Computed values

Q: What does r2SCAN meta-GGA give for orthorhombic NiSi [Pnma] (+3% biaxial strain in the (001) plane)?
A: The average DOS within approximately ±0.2 eV of the Fermi level is 0.231 states/eV per atom, the ΔE vs. the undeformed cell is 19.50 meV atom⁻¹ and the half-trace of the in-plane stress tensor (compression negative) is 8.482 GPa.